Computed values

| formula | space group | case | functional | calculated energy band gap [eV] |
|---|---|---|---|---|
| rhombohedral ScZnInO4 | R3m | uniaxial [11-20] strain of -2.4%, laterally clamped | PBE0 | 4.3 |
| K4CdP2 | R-3m | - | r²SCAN | 1.2 |